{"formula": "SiO2", "sg": "#182", "case": "(11-20) biaxial strain, ε = -1.5%", "xc": "r2SCAN", "harmonic mean of the directional hole effective masses [m0]": 2.099, "E_strain [meV per atom]": -1.666, "average in-plane stress (σxx + σyy)/2 (tensile > 0) [GPa]": -0.224}